Calculated properties

1. Sn4Pd4TiZr3 (space group P-43m): r2SCANh computed band-gap energy 0.95 eV